At the DFT (PBEsol) level, the (10-10) face of trigonal SrLa2 intermetallic [P-3m1] (13.1 Å slab) shows a γ_surf of 0.71 J m-2.